{"formula": "hydrogenated amorphous silicon carbide (SiC:H) with 42% H (modelled as Si40C44H60)", "case": "reaction Si-H + H2S → Si-SH + H2 of one molecule with one Si-H bond, at one 1.49 Å bond picked for a low product, with the attacked Si bonded to 1 H and 3 C, and the leaving H to 1 Si", "xc": "r²SCAN on r²SCAN+rVV10 geometries", "remark": "not checked against measurements; the glass is a bond-switching model", "energy of the molecular precursor state relative to the gas-phase molecule plus the empty glass [eV]": 0.99}
{"formula": "amorphous SiOCN with 11% H (modelled as Si40O40N18C10H14)", "case": "reaction Si-C + HCl → Si-Cl + H-C of one molecule with one Si-C bond, at one 1.98 Å bond picked for a low transition state, with the attacked Si bonded to 3 O and 1 C, and the leaving C to 2 H and 2 Si at angles of 101°, 102° and 140° to the bond", "xc": "r²SCAN on r²SCAN+rVV10 geometries", "remark": "not checked against measurements; the glass is a bond-switching model; includes a lasting rearrangement of the glass", "energy of the molecular precursor state relative to the gas-phase molecule plus the empty glass [eV]": 0.42}